| compound | system | functional | remark | number of contacts per unit area between film Hf and electrode Sr atoms [per nm²] | d_min(Hf_film–Sr_electrode) [angstrom] | mean contact distance d(Hf_film–Sr_electrode) [angstrom] |
|---|---|---|---|---|---|---|
| SrVO3(001)/Pca2_1-Hf0.5Zr0.5O2(001)/SrVO3(001) heterostructure in short circuit with VO2 electrode termination at both interfaces | 8 cation planes thick, ordered alloy, cubic perovskite SrVO3 strained to fit the film, abrupt single-domain model, polarization counted from cubic fluorite, at the interface that the polarization points toward | r2SCAN+rVV10 | not checked against measurements; the electrode is strained by up to 6.8%; an electrode reconstructed | 3.8 | 4.15 | 4.15 |